amorphous InGaZnO4, O atom (bonded to 1 In, 1 Ga and 2 Zn; 3.30 Å from the defect) at interstitial H (charge +1; as a hydroxyl; nearest metals In at 2.6 Å, In at 2.7 Å, Ga at 3.0 Å, Ga at 3.0 Å and Zn at 3.4 Å)
functional: DFT (r2SCAN)
remark: such values missed their lab check; a learned potential made the glass
C_Q(¹⁷O): 3.69 MHz
quadrupolar asymmetry parameter η_Q: 0.47